With optB88-vdW//rev-vdW-DF2, we obtain for RuH(PF3)3 adsorbed on Ru(0001) (remark: the same calculation in rev-vdW-DF2 missed its lab check; some starts fell apart, so it may be short-lived) a formation energy ΔEf with respect to solid ruthenium and gaseous HF, PH3 and H2 of -8.44 eV.